| Crystal | Space group | Case | Method | Calculated band gap [eV] | measured |
|---|---|---|---|---|---|
| chalcopyrite AgAlS2 | - | (110)-plane biaxial strain: +2.4% | HSE | 3.1 | unstrained AgAlS2 (chalcopyrite, I-42d): band gap = 3.13 eV |
| BeZnSn2Sb3P | P1 | - | HSE | 0.6 | - |
| ScIn2AlN4 | #10 | - | B3LYP | 2.5 | - |
| Ti6Al2N | P-3m1 | - | HSE12s | 0.0 | - |